Computed values

With r2SCAN+rVV10, we obtain for cubic Ca3Zn3Te2O12 [Ia-3d] a G-modulus of 62 GPa and a Young's modulus (Y) of 160 GPa.

With PBEsol, we obtain for monoclinic Ca6NiGe5 [P2_1/m] a G-modulus of 30 GPa and a Young's modulus (Y) of 75 GPa.

Calculations on orthorhombic Cu2GeTe2S [Imm2] with r²SCAN yield a G-modulus of 26 GPa and a Young's modulus (Y) of 69 GPa.

With r²SCAN, we obtain for Heusler TmAu2In [Fm-3m] a G-modulus of 27 GPa and a Young's modulus (Y) of 74 GPa.

With r²SCAN, we obtain for trigonal NaLa2NS2 [P-3m1] a G-modulus of 28 GPa and a Young's modulus (Y) of 73 GPa.

With r2SCAN+D4, we obtain for monoclinic Cd(NH3)F2·H2O [Cm] a G-modulus of 20 GPa and a Young's modulus (Y) of 52 GPa.

With r2SCAN+U, we obtain for monoclinic Ti23RuO48 [Cm] a G-modulus of 66 GPa and a Young's modulus (Y) of 179 GPa.

With r2SCAN+U, we obtain for YCuWO6 [Pna21] a G-modulus of 90 GPa and a Young's modulus (Y) of 229 GPa.

With r²SCAN, we obtain for B2 IrAl [Pm-3m] a G-modulus of 131 GPa and a Young's modulus (Y) of 334 GPa.

Calculations on orthorhombic K4GaNbN4 [Pban] with PBEsol yield a G-modulus of 19 GPa and a Young's modulus (Y) of 50 GPa.

With r²SCAN, we obtain for orthorhombic BaAu2O4 [Cmmm] a G-modulus of 26 GPa and a Young's modulus (Y) of 70 GPa.

Calculations on monoclinic In2Ge2O7 with r²SCAN yield a G-modulus of 54 GPa and a Young's modulus (Y) of 144 GPa.

Calculations on Sr2PtGe3 [Pmm2] with r²SCAN yield a G-modulus of 34 GPa and a Young's modulus (Y) of 86 GPa.

Calculations on trigonal ScCuSb [P3m1] with r²SCAN yield a G-modulus of 48 GPa and a Young's modulus (Y) of 122 GPa.

With r²SCAN, we obtain for rhombohedral TlAlO2 [R32] a G-modulus of 42 GPa and a Young's modulus (Y) of 107 GPa.

With r²SCAN, we obtain for trigonal FeCo2Pt6 [P-31m] a G-modulus of 77 GPa and a Young's modulus (Y) of 209 GPa.

Calculations on NaSrPd6Si [F-43m] with r²SCAN yield a G-modulus of 21 GPa and a Young's modulus (Y) of 59 GPa.

With r²SCAN, we obtain for monoclinic Ti3Al5 [C2/m] a G-modulus of 82 GPa and a Young's modulus (Y) of 200 GPa.

Calculations on orthorhombic LiCuCdGeS4 [Pna2_1] with r²SCAN yield a G-modulus of 22 GPa and a Young's modulus (Y) of 59 GPa.

With r²SCAN, we obtain for orthorhombic In4Se5S [Imm2] a G-modulus of 17 GPa and a Young's modulus (Y) of 47 GPa.

Experiment gives SrO (Fm-3m) a Young's modulus of 142.3 GPa (300 K, Hill average of single-crystal elastic constants). Experiment gives SrO (rock salt, Fm-3m) a shear modulus of 58.69 GPa (single crystal, 298 K, Hill average from single-crystal constants, ultrasonic pulse). Calculations on trigonal SrO [P-3m1] with r²SCAN yield a G-modulus of 52 GPa and a Young's modulus (Y) of 132 GPa.

With r²SCAN, we obtain for orthorhombic ZrAsP [Pnma] a G-modulus of 78 GPa and a Young's modulus (Y) of 192 GPa.

Calculations on RbCu3O4 [P4/mmm] with r2SCAN+U+rVV10 yield a G-modulus of 29 GPa and a Young's modulus (Y) of 76 GPa.

With r2SCAN+rVV10, we obtain for orthorhombic La3GeN [Cmcm] a G-modulus of 28 GPa and a Young's modulus (Y) of 74 GPa.

With r2SCAN+rVV10, we obtain for orthorhombic Rb2PtSe2 [Immm] a G-modulus of 18 GPa and a Young's modulus (Y) of 45 GPa.

Calculations on monoclinic PrNbO4 with r²SCAN yield a G-modulus of 41 GPa and a Young's modulus (Y) of 108 GPa.

Calculations on tetragonal BaMg2Al2N4 [P4/m] with r²SCAN yield a G-modulus of 87.4 GPa and a Young's modulus (Y) of 216 GPa.

With r2SCAN+U, we obtain for triclinic Li3Mg5Ti14Si2O32 [P1] a G-modulus of 72 GPa and a Young's modulus (Y) of 184 GPa.

With r²SCAN, we obtain for KCuU2V2O12 [P21/c] a G-modulus of 17 GPa and a Young's modulus (Y) of 44 GPa.

Calculations on InAlN2 [Pna21] with r2SCAN+rVV10 yield a G-modulus of 89 GPa and a Young's modulus (Y) of 228 GPa.

With r²SCAN, we obtain for tetragonal CaFe4B4 [P4_2/n] a G-modulus of 126 GPa and a Young's modulus (Y) of 298 GPa.

With r²SCAN, we obtain for trigonal Ra5Hf12N18 [P-31m] a G-modulus of 98 GPa and a Young's modulus (Y) of 244 GPa.